IrCo6Ni5 (Cmmm), +4.5% uniaxial strain along [001] / r2SCAN meta-GGA / largest Ir–ligand distance in the first coordination shell 2.635 Å / average Poisson strain -1.320 %